Calculated properties

formula & symmetry & system & method & result \\
\hline
TlCdFBr$_{2}$ & P2$_{1}$/m & (001) plane strained biaxially by +1% & vdW-DF-cx & strain energy 0.533 meV per atom; average in-plane stress (tensile positive) 0.327 GPa \\
Ti$_{3}$Pd$_{5}$ & P4/mmm & (110) plane strained biaxially by +0.8% & HSE12s & strain energy 1.893 meV per atom; average in-plane stress (tensile positive) 2.418 GPa \\
Al$_{2}$InP$_{3}$ & P6$_{3}$22 & (10-10) plane strained biaxially by -1.2% & GFN1-xTB (tight binding) & strain energy 1.677 meV per atom; average in-plane stress (tensile positive) -1.212 GPa \\
sphalerite ZnTe & - & [110]–[001] shear strain: +3% & PET-OMat-S+D3(BJ) (machine-learned potential) & strain energy 2.252 meV per atom; τ 0.868 GPa \\
ZrSe$_{3}$ & P2$_{1}$/m & (001) plane strained biaxially by -3% & r2SCAN+D3(BJ) & strain energy 18.67 meV per atom; average in-plane stress (tensile positive) -4.390 GPa \\
BaLaS2F & P4/nmm & +0.5% biaxial strain in the (100) plane & DFT (PBEsol) & strain energy 0.378 meV per atom; average in-plane stress (tensile positive) 0.480 GPa \\
Bi$_{3}$S$_{3}$O$_{2}$ & I4/mmm & uniaxially strained by +3% along [100], zero transverse strain & r2SCAN+D3(BJ)-ATM & strain energy 8.211 meV per atom; longitudinal stress in uniaxial tension (+) or compression (−) 4.151 GPa \\
ScAuO2 & R-3m & +3% biaxial strain in the (0001) plane & DFT (PBEsol) & strain energy 14.81 meV per atom; average in-plane stress (tensile positive) 5.754 GPa \\